1. AlF adsorbed on Mo(110): rev-vdW-DF2 (remark: this method missed its lab check) binding energy to the surface (negative if bound) -2.54 eV, formation energy referenced to solid Al and gas-phase HF and H₂ -2.48 eV
2. NH₃/α-cristobalite SiO₂(101) with 4.9 Si–CH₃ nm⁻², adsorbed as the whole molecule, 0.61 per square nanometre: RPBE-D3//r2SCAN+rVV10 (remark: not checked against measurements) ΔE_ads (negative means binding) -0.27 eV
3. HI adsorbed on Ru(0001), with a quarter layer of O in hcp hollows (2×2), coverage 0.99 per nm², intact: vdW-DF2 (remark: not checked against measurements; at best metastable, as a reacted form is lower in r2SCAN+rVV10) ΔE_ads (negative means binding) -0.57 eV
4. Al(NMe2)3 adsorbed on bare Si(100), with buckled dimers (p(2×2)), adsorbed as the whole molecule, 0.85 per square nanometre: r2SCAN+rVV10 (remark: this method missed its lab check; counts from the monomer, though the vapour can be largely dimers) ΔE_ads (negative means binding) -3.94 eV
5. SiCl4 adsorbed on bare α-Al2O3(1-102), coverage 0.82 per nm², intact: ωB97M-V//r2SCAN+rVV10 (remark: not checked against measurements; a bond of the surface opens) ΔE_ads (negative means binding) -2.08 eV
6. NH2 adsorbed on chlorinated monoclinic HfO2(-111), with 2.3 terminal Cl and 6.9 bridging Cl per nm², coverage 0.76 per nm², intact: HSE06-D3//r2SCAN+rVV10 (remark: not checked against measurements) ΔE_ads (negative means binding) -0.78 eV